amorphous NbN (without spin, neighbours within 0.45 Å of the summed covalent radii) was studied in r2SCAN (remark: a learned potential made the glass), where its mean number of Nb neighbors around N equals 5.11, its mean number of N neighbors around Nb equals 5.11 and its average number of Nb neighbors around Nb equals 9.96.